Simulation summary

pristine tantalum (110) substrate, surface Ta atom (bonded to 10 Ta, and to F of the adsorbate; level with the adsorbate-free surface's top heavy atom; one of 5 alike) beside reacted ClF3 (split into Cl (on Ta) and 3 × F (on Ta)), adsorption density 0.81 nm⁻² | r2SCAN ΔSCF on r2SCAN+rVV10 geometries (remark: its lab check passed, but had no case like this; other products may be lower) | core-level Ta 4f7/2 binding energy (from the Fermi level, calibrated to one measured line): 22.15 eV | core-level Ta 4f7/2 binding-energy shift (relative to the substrate's own line): 0.58 eV | initial-state part of the Ta 4f7/2 shift (relative to the substrate's own line): 0.69 eV | final-state (screening) part of the Ta 4f7/2 shift (relative to the substrate's own line): -0.11 eV
clean c-TaN(100) with a distorted structure, surface Ta atom (bonded to 5 N, and to I of the adsorbate; 0.5 Å below the adsorbate-free surface's top heavy atom; one of 4 alike) beside intact adsorbed HfI4, adsorption density 0.65 nm⁻² | RPBE ΔSCF on r2SCAN+rVV10 geometries (remark: its lab check passed, but had no case like this; the thin slab distorts; the surface is metastable, as it has a lower form; the slab is probably too thin, so it may be 0.4 eV off; its calibration, in a metal, may not carry over) | core-level Ta 4f7/2 binding energy (from the Fermi level, calibrated to one measured line): 23.70 eV